DFT results

Formula, Symmetry, Functional, ACFDT-RPA formation energy [eV atom⁻¹], RPA cohesive energy [eV atom⁻¹]
SrN2, I4/mmm, the RPA on formation and cohesion (on r2SCAN's orbitals), -0.44, 4.13